LDA predicts that a neutral O vacancy in CaRh3O4 in Pm-3n (32-atom cell, from the pure elements) (remark: doubtful: it includes the strain energy of another functional's geometry) has an E_form of 4.52 eV.